Within LDA, HfPt2Se5Te (space group P3m1) is found to have a near-Fermi-level density of states (DOS, window half-width ≈ 0.2 eV) of 0.168 states/eV per atom.